A Zn atom (neighbours O at 1.93, 2.01 and 2.11 Å; H at 1.78 Å; nearest metal Ga at 2.79 Å; 1.66 Å from the defect) at an O vacancy holding one H (charge -1; as H on metal; the missing O was bonded to 2 In, 1 Ga and 1 Zn; nearest metals Zn at 1.7 Å, Ga at 1.7 Å, In at 2.0 Å, In at 2.3 Å and Zn at 3.2 Å) in a-InGaZnO4 model prepared by cooling at 3 K/ps was studied in LAK ΔSCF on r2SCAN geometries (remark: not checked against measurements; a learned potential made the glass; it may ionize in a larger cell; metals trap two of the electrons, and in HSE06 such forms are almost never as stable as charge +1; without the cell's charged background, about 0.2 eV higher per unit of positive charge), where its Zn 2p XPS binding energy shift vs. the mean over Zn atoms in the defect-free film equals 0.02 eV.